Compound & Symmetry & Case & Method & Remark & Result & measured \\
\hline
cubic Ac$_{2}$ZnPb & Fm$\bar{3}$m, no. 225 & - & LAK & - & calculated band-gap energy 0.00 eV & - \\
trigonal NaHgB$_{2}$C$_{2}$ & P$\bar{3}$m1, no. 164 & - & rVV10 & - & lowest zone-center optical phonon frequency (negative if imaginary) -33.46 cm-1 & - \\
trigonal GeSi$_{3}$ & P3m1, no. 156 & +1.6% uniaxial deformation along [0001] & r2SCAN & - & strain energy per atom 3.339 meV per atom; longitudinal stress in uniaxial tension (+) or compression (−) 3.227 GPa & - \\
Sc3In2N5 & R-3m & - & PBEsol & - & calculated minimum direct band gap 1.154 eV & - \\
Al$_{8}$Cu$_{2}$PtRu & C222 & -2.25% biaxial strain in the (001) plane & r2SCAN & - & distance from Al to its farthest first-shell neighbor 3.339 Å; out-of-plane strain ε$_{⊥}$ for the (001) orientation 2.087 % & - \\
MoReS3Se & P3m1 & - & PBE+D3(BJ) & - & cell parameter a 3.135 Å; unit-cell edge length c 12.35 Å; mass per unit volume 7.224 g/cc; average distance from each atom to its closest neighbor 2.418 Å; shortest Re–neighbor distance in the first coordination shell 2.363 Å; distance from Re to its farthest first-shell neighbor 2.588 Å & - \\
Na2HgSn & F-43m & - & PBE & - & calculated band-gap energy 0.00 eV & - \\
orthorhombic Zr$_{4}$CN$_{3}$ & Cmmm, no. 65 & +1% uniaxial deformation along [001] & PET-OMAD-S (machine-learned potential) & - & strain energy per atom 1.067 meV per atom; longitudinal stress in uniaxial tension (+) or compression (−) 2.986 GPa & - \\
trigonal HgHfNSb & P3m1, no. 156 & - & PBE & doubtful & density of electronic states g(E) within roughly 0.2 eV on either side of the Fermi level 0.161 states/eV per atom; average band velocity magnitude at E$_{F}$ 2.310 10⁵ m/s & - \\
tetragonal Li$_{2}$NbSe$_{2}$ & P$\bar{4}$m2, no. 115 & with the lattice vectors of Li$_{2}$CrSe$_{2}$ & PBEsol & - & average distance from each atom to its closest neighbor 2.545 Å; mean distance d$_{avg}$ of the 4 nearest atoms from the Nb site 2.541 Å & - \\
ZrHf3Si4 & Pm & on the lattice of ZrTi3Si4 & PBE & - & density of electronic states g(E) within roughly 0.2 eV on either side of the Fermi level 0.222 states/eV per atom & - \\
orthorhombic SiGe & Ama2, no. 40 & -0.8% uniaxial deformation along [100] & PBE0 & - & calculated band-gap energy 1.61 eV & Si0.5Ge0.5 (alloy, amorphous): optical gap 1.45 eV (film, hydrogenated a-Si,Ge:H, about 50 at.% Ge, glow discharge, Tauc plot) \\